DFT results

According to PBEsol, perovskite YGaO3 has an electron band mass of 0.46 m₀. According to r2SCAN+SOC, Hf4GaPb (I422) has an enthalpy of formation of -0.27 eV per atom. According to PET-OMat-S (machine-learned potential), BaLu2Ag3 (P4/mmm) has a cell volume per atom of 26.0 Å³/atom. At the PBEsol level, NaCu4P3 (R-3m) shows an average DOS within approximately ±0.2 eV of the Fermi level of 0.435 states/eV per atom, a G_VRH of 28.79 GPa, an E_VRH of 76.17 GPa, an elastic tensor component C11 of 132.8 GPa, an elastic tensor component C12 of 74.36 GPa and an elastic tensor component C13 of 37.91 GPa.